When Mo₂S₂SeTe in P3m1 is calculated with r²SCAN+D3(BJ), the lattice constant a is 3.289 Å and the lattice constant c is 12.88 Å. When a neutral Li vacancy (site 2 of 2) in Li3AlGa2O6 in C2/m (36-atom cell, from the pure elements) is calculated with PET-OMat-S+D3(BJ) (machine-learned potential), the formation energy is 4.5 eV. When a neutral vacancy on the Pt sublattice in Pt₃Pd₃GeSi₂ in P3 (27-atom simulation cell) is calculated with DFT-r2SCAN, the mean outward shift of the defect site's first shell of neighbours is -0.017 Å and the largest shift of a host atom is 0.269 Å. When the (100) face of Au-Cu-In compound Au₂CuIn in I4/mmm (slab thickness = 8.3 Å) is calculated with BEEF-vdW, the work function is 4.5 eV. We ran BEEF-vdW on In substituting for Si in Cs2SiF6 in Fm-3m (1 in 4) and found that its net spin moment of the cell is 0.997 μB and its largest spin moment on one atom is 0.107 μB. When the Ca-La-Zr compound CaLa₁₃Zr₂ in Amm2 (pair in the close arrangement) is calculated with DFT-PBEsol (remark: doubtful), the interaction energy of the pair (negative for attraction) is 0.024 eV. We ran HSE12s on the (112̄0) face of Ba-Pd-Zn compound BaPdZn₂ in R3m (slab thickness = 6.6 Å) and found that its calculated band gap is 0.0 eV. When the (110) surface of La2NiGa6 in Fm-3m (12.5 Å film) is calculated with DFT-r2SCAN, the mean distance to the nearest neighbour is 2.613 Å, the distance between the film's outermost nuclei is 11.91 Å and the shortest distance between two atoms is 2.314 Å. When the (110) surface of RhPt2Al3 in P4/mmm (8.2 Å film) is calculated with DFT-r2SCAN, the work function is 5.0 eV. When a Pt-on-vanadium substitution in tetragonal VIr (1-in-16 replacement) is calculated with PBEsol+DMFT, the largest lasting moment of a d shell in the paramagnet is 0.620 μB and the largest instantaneous moment of a d shell is 1.901 μB. We ran rev-vdW-DF2 on the (001) surface of tetragonal CsO2 in I4/mmm (10.7 Å film) and found that its density of states within about 0.2 eV of the Fermi level is 2.425 states/eV per atom. When a Cu-on-Si substitution (6-fold site) in zirconium nickel silicide (Zr₂Ni₁₂Si₇) in P3̄ (1-in-14 replacement) is calculated with r²SCAN+rVV10 (remark: doubtful: the average over energy may be far from the value at the Fermi level itself, and can even change the other way), the density of states within about 0.4 eV of the Fermi level is 0.521 states/eV per atom. We ran DFT-HSE06 on an O-on-C substitution (site 3 of 5) in hafnium zirconium molybdenum carbide (HfZr₃MoC₅) in R3m (1-in-15 replacement) and found that its substitution energy is -4.3 eV. We ran DFT-HSE06 on a Ge-on-P substitution in AgCuPS₄ in I4̄ (1-in-5 replacement) (remark: doubtful: it includes the strain energy of another functional's geometry) and found that its substitution energy is 1.1 eV. When the (001) surface of Hf2VC3 in I4/mmm (13.3 Å film) is calculated with r²SCAN+SOC, the surface energy is 1.6 J/m². We ran DFT-HSE06 on a Si-on-Ge substitution in Na₂BeGeSe₄ in I4̄ (1-in-4 replacement) and found that its calculated widest gap near the Fermi level is 3.002 eV and its calculated gap between filled and empty levels is 3.002 eV.